Simulation summary

Formula	Space group	System	Theory	Remark	Result
ScAl	Pm-3m	suspended (110)-oriented film, 2.39 nm in thickness,, 10-atomic-layer-thick film	PBEsol on rescaled r2SCAN geometries	-	density of states at the Fermi level 0.459 states/(eV atom)
reaction AlH(CH3)2* → Al(CH3)2* + H* on Al-terminated γ-TiAl(110) precovered with 8.8 Cl per nm²	-	slab cell with a surface area of 1.37 nm²	optB88-vdW//rev-vdW-DF2	this method puts whole depositions too far uphill; the surface itself rearranges; the layer rearranges into a lower form than its reference; it may split as it lands; an adsorbed state may be short-lived; the layer has a lower arrangement that the search missed; the search may have missed a lower arrangement of the layer; may include a further rebuilding of the surface; the layer is metastable	surface reaction energy ΔE, each adsorbate in its own cell -0.07 eV